Calculated properties

With DFT (PBEsol), we obtain for Li3SbS4 (I-42m) a volume per atom of 21.4 A^3/atom.
Calculations on Ga4AlAs2Sb3 (Cm) with r2SCAN meta-GGA yield a volume per atom of 26.4 A^3/atom.
With r2SCAN meta-GGA, we obtain for Al3PAs2 (I-4m2) (+1% biaxial strain in the (001) plane) a volume per atom of 22.3 A^3/atom.
Calculations on MgTiIrPt (I-4m2) with OFR2 yield a volume per atom of 14.8 A^3/atom.